a dielectric-dependent hybrid + SOC gives the Na0.5K0.5SbO3/KNbO3 heterojunction on KNbO3(001) a hole barrier from the first layer into the second of -0.405 eV, a computed first layer's gap of 1.897 eV and a computed second layer's gap of 2.889 eV.